Relaxed structures from a DFT study of these cases:
- an In dangling bond (backed by two As and one O) with added F near the interface of Al2O3 on In-terminated InAs(001)
- an In dangling bond (backed by two As and one O) near the interface of Al2O3 on In-terminated InAs(001)

They can include metastable forms and reference structures, such as a clean host or a free molecule. Learned potentials proposed many of the starting structures, and made any amorphous part.

A periodic cell (Al62As40FHIn48O104), relaxed in r2SCAN:
256
Lattice="12.2171 0 0 0 12.2171 0 -0.1269 -0.2775 28.9809" pbc="T T T"
In 3.282 5.397 -0.001
In 2.658 0.127 0.33
In 11.925 9.015 0.424
In 6.11 2.849 0.484
In 6.283 8.743 0.477
In 9.197 11.789 0.606
In 8.88 6.223 0.807
As 1.383 4.158 1.443
As 4.443 7.282 1.617
As 1.435 10.524 1.773
As 10.736 1.275 1.875
As 4.384 1.437 1.858
As 7.511 4.438 2.04
As 7.408 10.546 1.992
As 10.705 7.453 2.133
In 0.103 5.744 3.249
In 2.999 8.918 3.188
In 9.179 2.862 3.338
In 2.861 2.99 3.324
In 5.922 5.993 3.43
In 0.027 12.03 3.436
In 5.889 12.111 3.428
In 9.062 9.038 3.457
As 1.508 7.407 4.798
As 1.491 1.391 4.93
As 7.557 1.377 4.852
As 4.427 4.423 4.916
As 10.7 4.377 4.865
As 7.515 7.488 4.92
As 4.436 10.45 4.854
As 10.637 10.545 4.933
In 9.104 5.92 6.341
In 6.023 2.894 6.389
In 12.162 8.918 6.358
In 6.019 9.022 6.438
In 2.986 12.025 6.409
In 9.064 12.066 6.421
In 12.141 2.86 6.453
In 2.971 5.975 6.468
As 4.522 1.34 7.926
As 7.562 4.427 7.9
As 10.607 7.427 7.909
As 1.435 10.498 7.895
As 10.581 1.367 7.961
As 1.436 4.41 7.962
As 4.539 7.477 7.976
As 7.542 10.549 7.967
In 2.981 2.868 9.447
In 9.08 8.969 9.438
In 3.023 9.059 9.437
In 12.12 12.02 9.428
In 9.056 2.916 9.468
In 6.056 5.918 9.495
In 12.08 5.886 9.486
In 6.04 12.089 9.522
As 1.493 7.45 10.837
As 1.414 1.354 10.964
As 7.551 1.437 11.044
As 4.523 4.346 10.994
As 7.581 7.451 11.014
As 10.61 10.504 10.954
As 4.483 10.589 11.033
As 10.563 4.369 11.077
In 2.945 5.922 12.4
In 0.029 8.973 12.359
In 6.016 8.989 12.502
In 9.103 12.069 12.47
In 2.961 -0.055 12.56
In 12.103 2.794 12.571
In 9.103 5.973 12.62
In 6.011 2.897 12.658
As 4.368 7.488 13.908
As 10.834 7.48 13.914
As 7.487 10.64 13.934
As 1.416 4.424 13.988
As 1.411 10.552 13.966
As 10.652 1.206 14.177
As 4.449 1.382 14.224
As 7.461 4.53 14.202
In 9.221 9.157 15.158
In 8.781 2.583 15.362
In 3.177 3.29 15.53
In 2.927 9.127 15.532
In -0.006 5.94 15.576
In 5.723 6.012 15.64
H 8.287 7.702 15.674
In 12.015 11.668 15.716
In 5.89 11.875 15.721
O 7.212 1.322 15.984
O 4.732 10.087 16.105
O 11.014 9.894 16.255
O 4.002 5.016 16.507
O 10.955 5.152 16.904
O 6.395 7.576 16.884
O 1.406 6.746 16.981
O 1.177 0.09 17.209
O 3.787 7.709 17.158
Al 5.171 8.78 17.216
O 2.368 2.632 17.343
O 8.313 9.827 17.251
O 8.921 2.676 17.411
O 1.754 9.648 17.482
Al 3.038 6.111 17.587
O 9.752 7.745 17.646
Al 7.96 8.081 17.574
Al 7.269 1.375 17.756
O 11.45 1.813 17.779
O 8.174 5.363 17.849
Al 9.816 5.981 17.849
O 6.02 0.092 17.92
Al 0.914 1.696 17.928
Al 10.746 9.212 17.854
Al 1.337 8.095 18.137
O 8.662 0.477 18.442
Al 1.864 11.174 18.377
Al 8.676 10.969 18.524
Al 8.212 3.793 18.569
O 5.689 9.654 18.607
Al 9.981 1.769 18.708
O 6.712 2.812 18.699
O 10.444 10.691 18.785
O 12.001 8.474 18.917
O 3.431 11.534 18.895
Al 2.911 3.161 18.962
O 2.592 4.902 18.953
Al 5.104 11.275 18.994
O 2.411 7.379 19.332
O 7.527 7.755 19.284
O 5.509 5.173 19.387
O 1.572 2.15 19.599
O 9.995 5.913 19.602
O 9.216 3.064 19.852
Al 6.391 6.533 19.885
O 8.058 10.231 19.95
O 0.792 11.574 19.86
Al 5.764 3.572 19.993
O 4.212 2.669 20.065
Al 11.201 11.54 20.142
Al 6.576 9.188 20.185
O 10.635 0.967 20.295
Al 1.942 5.743 20.432
O 0.213 6.202 20.385
O 5.279 7.847 20.377
Al 3.571 7.945 20.545
O 11.539 3.409 20.561
Al 11.127 5.054 20.612
Al 11.641 7.86 20.573
O 5.569 10.852 20.752
Al 9.091 6.604 21.005
O 9.906 8.159 21.039
Al 0.857 2.834 21.056
O 3.022 9.483 21.192
O 7.458 6.077 21.251
Al 1.545 0.016 21.392
Al 10.098 2.411 21.373
Al 8.928 9.761 21.44
O 6.615 3.616 21.521
O 3.113 6.542 21.51
O 10.607 10.568 21.511
O 3.3 0.158 21.599
O 1.733 4.271 21.561
O 5.919 1.182 21.745
Al 4.23 1.728 21.665
O 0.339 8.353 21.929
O 7.382 8.8 21.922
Al 4.113 10.736 21.893
O 10.101 5.447 22.007
O 0.827 1.454 22.134
O 8.785 1.651 22.298
Al 6.616 11.852 22.285
O 0.856 10.997 22.42
O 8.264 11.179 22.354
Al 1.703 9.414 22.458
Al 7.142 2.344 22.71
Al 7.009 5.093 22.678
O 3.647 2.806 22.889
O 10.992 3.047 23.031
O 5.251 5.161 23.045
Al 4.043 6.444 22.98
Al 11.446 10.809 23.072
O 4.879 7.92 23.215
O 5.367 11.004 23.171
Al 9 0.211 23.439
Al 1.66 4.572 23.373
O 0.293 5.649 23.414
Al 6.597 8.119 23.358
O 10.872 0.252 23.506
O 8.084 3.932 23.498
Al 10.782 4.984 23.643
O 3.005 10.445 23.555
Al 12.086 1.743 23.696
O 1.889 8.246 23.727
O 7.221 0.613 23.83
Al 0.148 7.504 23.792
Al 4.665 3.727 23.94
O 7.315 6.552 23.907
O 2.935 5.609 24.105
O 6.054 2.699 24.229
O 11.563 9.43 24.152
O 1.108 3.198 24.328
O 10.633 6.79 24.255
Al 4.233 11.336 24.428
O 6.616 9.04 24.939
O 8.97 11.297 24.926
O 4.41 0.681 25.106
Al 2.619 9.193 25.05
Al 8.366 3.627 25.185
O 0.563 0.998 25.307
Al 6.423 1.265 25.33
O 10.023 4.307 25.331
Al 7.495 10.464 25.489
O 4.444 4.401 25.605
Al 7.256 6.349 25.697
O 0.597 7.701 25.663
O 4.24 10.159 25.732
Al 3.647 6.027 25.792
O 3.497 7.835 25.804
O 8.12 2.018 25.922
Al 12.014 9.311 25.88
Al 1.273 2.562 25.962
Al 10.403 6.876 25.966
Al 5.163 8.467 26.047
O 1.463 10.262 25.963
O 7.225 4.603 26.18
O 6.444 11.715 26.195
O 5.625 6.757 26.25
O 8.683 7.095 26.398
Al 0.667 11.832 26.419
O 11.401 10.913 26.46
Al 9.708 11.104 26.53
Al 4.042 1.348 26.688
O 5.62 2.153 26.838
Al 5.649 3.946 26.765
O 11.566 5.79 26.839
O 10.709 8.419 26.836
O 2.702 2.332 26.862
O 8.4 9.926 26.899
Al 10.804 4.177 26.986
O 0.153 3.275 27.094
O 2.427 5.712 27.072
Al 0.882 6.668 27.077
Al 5.118 10.941 27.091
Al 8.708 1.697 27.589
O 5.536 9.331 27.649
O 9.475 0.126 27.688
Al 9.072 8.516 27.692
O 4.035 -0.102 27.773
O 10.077 2.749 27.835
O 0.926 0.349 28.029
F 9.565 5.111 28.062
O 5.045 4.244 28.404
O 0.972 7.585 28.523
In 11.911 2.033 28.773
O 7.962 7.632 28.839
O 7.584 1.469 28.888
O 9.959 9.651 28.944

A periodic cell (Al62As40FHIn48O104), relaxed in HSE06:
256
Lattice="12.2171 0 0 0 12.2171 0 -0.1269 -0.2775 28.9809" pbc="T T T"
In 3.287 5.432 0.011
In 2.658 0.131 0.322
In 6.102 2.923 0.544
In 6.306 8.756 0.463
In 11.947 8.99 0.494
In 9.279 11.722 0.633
In 8.897 6.237 0.831
As 1.402 4.173 1.465
As 4.469 7.304 1.635
As 1.449 10.538 1.795
As 10.747 1.287 1.87
As 4.386 1.442 1.859
As 7.431 10.544 1.997
As 7.519 4.482 2.096
As 10.698 7.458 2.193
In 3.017 8.931 3.207
In 9.177 2.862 3.347
In 2.873 2.989 3.335
In 0.114 5.744 3.274
In 0.033 12.049 3.446
In 5.903 12.118 3.419
In 5.924 6.023 3.47
In 9.055 9.048 3.503
As 1.516 7.418 4.809
As 1.497 1.4 4.943
As 7.559 1.379 4.861
As 4.43 4.431 4.93
As 10.703 4.374 4.876
As 4.454 10.466 4.862
As 10.645 10.563 4.947
As 7.517 7.501 4.964
In 6.027 2.902 6.397
In 9.112 5.919 6.358
In 12.17 8.93 6.367
In 2.993 12.033 6.414
In 9.069 12.077 6.435
In 12.145 2.865 6.465
In 2.972 5.981 6.478
In 6.018 9.04 6.464
As 4.524 1.349 7.933
As 7.566 4.429 7.911
As 10.614 7.435 7.915
As 1.443 10.507 7.902
As 10.586 1.375 7.974
As 1.438 4.416 7.971
As 4.537 7.484 7.986
As 7.548 10.562 7.983
In 9.085 8.974 9.445
In 3.022 9.064 9.446
In 12.125 12.025 9.435
In 2.981 2.873 9.454
In 9.058 2.919 9.48
In 6.057 5.924 9.498
In 12.082 5.892 9.491
In 6.04 12.098 9.53
As 1.493 7.453 10.844
As 1.414 1.36 10.972
As 4.521 4.356 10.995
As 7.584 7.455 11.015
As 10.615 10.509 10.957
As 4.483 10.596 11.037
As 7.551 1.44 11.051
As 10.567 4.375 11.081
In 2.943 5.926 12.404
In 0.026 8.971 12.36
In 6.02 8.996 12.497
In 9.104 12.069 12.472
In 2.96 -0.05 12.564
In 12.1 2.798 12.577
In 9.101 5.973 12.622
In 6.007 2.903 12.654
As 4.368 7.499 13.9
As 10.83 7.482 13.914
As 7.49 10.639 13.935
As 1.415 4.429 13.989
As 1.416 10.545 13.964
As 10.648 1.206 14.177
As 4.447 1.392 14.223
As 7.459 4.526 14.2
In 9.216 9.153 15.162
In 8.767 2.571 15.367
In 3.163 3.289 15.541
In 2.939 9.135 15.533
In -0.009 5.944 15.576
In 5.711 6.016 15.622
H 8.291 7.698 15.666
In 12.018 11.654 15.705
In 5.885 11.878 15.712
O 7.206 1.315 15.986
O 4.741 10.082 16.101
O 10.997 9.901 16.258
O 3.995 5.022 16.493
O 10.958 5.167 16.9
O 6.4 7.567 16.868
O 1.404 6.747 16.978
O 3.785 7.71 17.147
O 1.159 0.085 17.206
Al 5.176 8.77 17.207
O 2.363 2.626 17.349
O 8.324 9.813 17.261
O 8.915 2.658 17.41
O 1.748 9.643 17.478
Al 3.033 6.113 17.578
O 9.743 7.734 17.649
Al 7.956 8.073 17.581
Al 7.268 1.36 17.757
O 11.447 1.815 17.789
O 6.018 0.075 17.907
Al 0.906 1.689 17.935
O 8.185 5.342 17.858
Al 9.817 5.972 17.856
Al 10.728 9.206 17.852
Al 1.333 8.093 18.136
O 8.659 0.463 18.442
Al 1.856 11.17 18.37
Al 8.672 10.957 18.532
Al 8.21 3.774 18.57
O 5.686 9.639 18.602
Al 9.977 1.758 18.712
O 6.711 2.795 18.702
O 10.436 10.678 18.795
O 2.592 4.902 18.947
O 11.993 8.467 18.911
O 3.426 11.519 18.879
Al 2.902 3.161 18.968
Al 5.098 11.259 18.98
O 2.411 7.375 19.328
O 7.516 7.743 19.284
O 5.526 5.159 19.391
O 1.564 2.151 19.602
O 9.999 5.908 19.61
O 9.212 3.046 19.85
Al 6.391 6.522 19.896
O 0.785 11.577 19.851
Al 5.765 3.559 19.995
O 8.045 10.222 19.952
O 4.207 2.667 20.063
Al 11.194 11.532 20.145
Al 6.566 9.177 20.183
O 10.629 0.957 20.297
Al 1.938 5.739 20.426
O 0.212 6.199 20.384
O 5.273 7.836 20.375
Al 3.567 7.937 20.548
O 11.527 3.404 20.564
Al 11.128 5.051 20.621
Al 11.633 7.854 20.569
O 5.553 10.844 20.738
Al 9.091 6.596 21.008
O 9.9 8.152 21.038
Al 0.842 2.829 21.058
O 3.014 9.474 21.19
O 7.46 6.069 21.259
Al 1.535 0.015 21.384
Al 10.089 2.399 21.374
Al 8.914 9.753 21.439
O 6.612 3.605 21.523
O 3.11 6.531 21.505
O 10.591 10.564 21.511
O 3.288 0.158 21.59
O 1.718 4.267 21.556
O 5.909 1.174 21.743
Al 4.224 1.727 21.665
O 0.327 8.349 21.926
O 7.375 8.789 21.92
Al 4.099 10.737 21.875
O 10.102 5.444 22.01
O 0.814 1.447 22.131
O 8.777 1.641 22.302
Al 6.603 11.847 22.287
O 0.843 10.992 22.401
O 8.248 11.168 22.356
Al 1.694 9.412 22.455
Al 7.133 2.334 22.712
Al 7.003 5.08 22.68
O 3.639 2.806 22.884
O 10.984 3.039 23.029
O 5.247 5.151 23.042
Al 4.038 6.429 22.977
Al 11.439 10.806 23.063
O 4.877 7.899 23.212
O 5.347 10.992 23.153
Al 8.986 0.199 23.438
Al 1.655 4.56 23.369
O 0.292 5.64 23.422
Al 6.59 8.103 23.354
O 10.859 0.242 23.503
O 8.072 3.92 23.502
O 2.983 10.437 23.549
Al 10.784 4.981 23.642
Al 12.071 1.736 23.693
O 1.88 8.236 23.714
O 7.209 0.602 23.825
Al 0.145 7.504 23.788
Al 4.658 3.722 23.937
O 7.308 6.541 23.911
O 2.934 5.59 24.101
O 11.564 9.435 24.146
O 6.041 2.687 24.219
O 10.639 6.792 24.241
O 1.097 3.185 24.321
Al 4.22 11.308 24.418
O 6.606 9.031 24.932
O 8.952 11.292 24.932
O 4.404 0.648 25.096
Al 2.58 9.173 25.057
Al 8.357 3.618 25.187
O 0.528 1.001 25.313
Al 6.41 1.256 25.323
O 10.013 4.314 25.329
Al 7.484 10.447 25.494
O 4.438 4.396 25.603
Al 7.242 6.333 25.697
O 0.617 7.725 25.667
O 4.222 10.139 25.727
Al 3.645 6.02 25.791
O 3.49 7.825 25.79
O 8.11 2.009 25.914
Al 10.393 6.86 25.946
Al 11.994 9.317 25.875
Al 1.264 2.553 25.954
Al 5.151 8.458 26.031
O 1.439 10.271 25.963
O 7.212 4.589 26.182
O 5.614 6.752 26.243
O 6.432 11.696 26.192
O 8.681 7.051 26.409
Al 0.644 11.835 26.424
O 11.376 10.92 26.47
Al 9.681 11.102 26.538
Al 4.038 1.321 26.672
O 5.601 2.135 26.809
O 2.691 2.292 26.836
Al 5.637 3.919 26.761
O 11.568 5.79 26.805
O 10.693 8.407 26.793
O 8.397 9.897 26.894
Al 10.821 4.168 26.973
O 0.185 3.298 27.106
O 2.434 5.731 27.088
Al 0.875 6.676 27.074
Al 5.102 10.926 27.076
Al 8.691 1.703 27.589
O 5.523 9.32 27.642
O 9.38 0.093 27.716
Al 9.088 8.495 27.679
O 4.025 -0.122 27.77
O 10.115 2.696 27.763
O 0.914 0.35 28.037
F 9.657 5.061 28.155
O 5.028 4.237 28.398
O 0.94 7.565 28.534
In 11.923 2.049 28.765
O 7.981 7.628 28.845
O 7.575 1.63 28.889
O 10.002 9.616 28.93
